Simulation summary

crystal & case & theory & remark & result \\
\hline
α-cristobalite SiO2(101) with 4.9 single silanols per nm² & gain peak (mostly the O-H stretch of weakly hydrogen-bonded OH bonded to Si; the higher in wavenumber of 2 such) in the infrared difference spectrum (after less before, reacting groups only, field normal to the surface, 20 cm-1 line width) of the step O-H* + HfBr4 → O-HfBr3* + HBr, 1.6 nm² cell & r2SCAN+rVV10 & such values missed their lab check in r2SCAN+rVV10; the product may have lower forms & harmonic frequency 3756 cm^-1 \\
Si(100)-(2×1), with one H on each dimer atom & band of the umbrella of CH3 bonded to C (3 modes per cell) at the reacting site after the step Si-H* + Hf(NEtMe)4 → Si-Hf(NEtMe)3* + HNEtMe, 1.2 nm² cell & PBEsol & the product may have lower forms & intensity-weighted harmonic frequency ΣI_iω_i/ΣI_i 1325 cm^-1 \\